Simulation summary

ωB97M-V//ωB97X-D3(BJ) predicts that the electron-impact fragmentation of W(C6H6)(CO)2 gas into the anion W(C6H6)(CO)⁻ and the cation CO⁺ (remark: not checked against measurements; a ground state's spin is unsure) has a thermochemical threshold energy at 0 K of 15.63 eV. DFT-r2SCAN predicts that an O2 molecule at an interstitial site in amorphous InGaZnO with an In:Ga:Zn ratio of 4:1:1 (cavity-adjacent position occupied in the 0 charge state by spin-triplet O2, both O atoms uncoordinated by metal, εF at the CBM, chemical potential taken from O2 gas) (remark: a learned potential made the glass; not checked against measurements, and a related check on crystals missed; without dispersion; one site in one model) has a formation energy (charge 0) of 0.82 eV, a formation energy (charge -1) of 0.38 eV and a formation energy (charge -2) of -0.23 eV. LAK on r²SCAN geometries gives an In atom (bonded to 6 O; to 5 O without the defect; 3.83 Å from the defect) at interstitial H (charge -1; as H on metal; nearest metals Ga at 1.6 Å, Zn at 2.0 Å, Ga at 2.8 Å, In at 3.0 Å and Ga at 3.3 Å) in amorphous InGaZnO4 (remark: such values missed their lab check, which had only other elements; a learned potential made the glass; usually not the lowest form at this charge; includes a lasting rearrangement of the glass) a quadrupole coupling C_Q of ¹¹⁵In of 229 MHz. DFT-r2SCAN gives O at the coincidence-site interface formed by joining Cu(111) to Ru(0001) (areal solute density 1/0.72 nm⁻², commensurate 13:12 surface cells, θ = 16.1°, ε(Ru) = -2.7%, -2.7%) (remark: not checked against measurements; an idealized interface, with no sites tried inside the Ru; the conductor would break within itself first) a free-surface segregation energy from an interstitial site in bulk Cu (negative if bound) (solute on the Ru fracture surface) of -3.00 eV. r²SCAN+rVV10 predicts that 3-atom Mo cluster on a free-standing MoS2 monolayer with 1/16 of the top-layer S atoms removed (lowest-energy 3D or upright configuration) has a shortest Mo-Mo distance within the cluster of 2.08 Å, a shortest distance to a surface S atom of 2.47 Å, a net Bader charge on the cluster of 1.04 e, a net Hirshfeld spin moment on the cluster of 0.1 μB and an adhesion energy against the free cluster frozen in this shape (positive if bound) of 5.65 eV. r²SCAN+rVV10 gives the reaction O-H* + AlMe2(OiPr) → O-AlMe2* + iPrOH (AlMe2(OiPr) = isopropoxodimethylaluminium) on Cu2O(100) slab with 5.6 bridge-bonded OH per nm² (native Cu oxide model) (1.43 nm² surface unit cell) (remark: this method missed its lab check on barriers) a transition-state energy (relative to the separated reactants) of -1.30 eV. B2GP-PLYP-D3(BJ)//ωB97X-D3(BJ) gives gaseous RhCp(CO) (name: carbonyl(cyclopentadienyl)rhodium) (remark: not checked against measurements; a ground state's spin is unsure) a vertical ionization energy of 7.02 eV, an adiabatic ionization energy of 6.89 eV, a vertical electron affinity of 1.33 eV and an adiabatic electron affinity of 1.64 eV. binary-encounter-Bethe (BEB) theory on Hartree-Fock orbitals with an ωB97M-V threshold gives gaseous GaMeBr (name: bromo(methyl)gallium) (remark: not checked against measurements) a total electron-impact ionization cross section at 8 eV of 0.00284 Å², a total electron-impact ionization cross section at 10 eV of 0.279 Å², a total electron-impact ionization cross section at 12 eV of 0.857 Å², a total electron-impact ionization cross section at 15 eV of 2.31 Å², a total electron-impact ionization cross section at 20 eV of 4.83 Å² and a total electron-impact ionization cross section at 30 eV of 7.83 Å².